formula & space group & case & theory & electronic density of states near the Fermi level (within about 0.4 eV) [states/eV per atom] \\
\hline
hexagonal TaB₂ & - & Y_Ta defect, x_Y = 12.5% & LDA & 0.303 \\
Nb₆Mo₅Mn & Immm, #71 & - & r²SCAN+rVV10 & 0.650 \\